Computed values

r²SCAN+rVV10 predicts that anatase TiO2(001) fluorinated with 4.7 terminal F nm⁻² (1.28 nm² cell) has a highest occupied energy level in the top half of the slab with respect to vacuum of -8.92 eV and an E_LUMO − E_vac for the upper half of the slab of -6.04 eV.
HSE06//r²SCAN+rVV10 predicts that initially bare Si(111), with adatoms and rest atoms (2×2), after adsorbing 7.8 Cl per nm² (1.53 nm² cell) (remark: a rebuilt layer, which a real surface needn't reach; r2SCAN+rVV10 missed its lab check on level shifts) has a highest occupied energy level in the top half of the slab with respect to vacuum of -6.27 eV and an E_LUMO − E_vac for the upper half of the slab of -4.63 eV.
HSE06//r²SCAN+rVV10 predicts that GaN(0001) at 3 F per 4 top-layer Ga, in which 5.7 N atoms per nm² have each been replaced by 3 F (1.05 nm² cell) (remark: a rebuilt layer, which a real surface needn't reach; the polar slab has an unscreened field) has a highest occupied energy level in the top half of the slab with respect to vacuum of -9.13 eV and an E_LUMO − E_vac for the upper half of the slab of -5.50 eV.
r²SCAN+rVV10 gives the clean hexagonal La2O3(0001) surface after substitution of 0.8 O nm⁻² by 2 Br each (1.20 nm² cell) a highest occupied energy level in the top half of the slab with respect to vacuum of -6.44 eV and an E_LUMO − E_vac for the upper half of the slab of -2.25 eV.